First-principles data

Compound; System; Method; Remark; Result
Mg segregant at the Ti-terminated Al(111)/TiN(111) coincidence interface; lowest-energy site, one solute atom per 0.90 nm², 13:12 surface unit cell match, twist angle 16.1°, TiN strain -1.7% and -1.7%; r²SCAN; an idealized interface, with no sites tried inside the TiN; "minimum Mg-Al distance from the solute 2.79 Å; μ_Hirshfeld(Mg solute) 0.00 Bohr magnetons; Voronoi cell volume of the Mg solute 17.0 Å3"
Mg substituting for Sc at the Σ5 (210)[001] symmetric tilt grain boundary in L12 Al3Sc; most stable site, one solute atom per 1.12 nm²; r²SCAN; -; "minimum Mg-Al distance from the solute 2.90 Å; minimum Mg-Sc distance from the solute 3.90 Å; Voronoi cell volume of the Mg solute 20.8 Å3"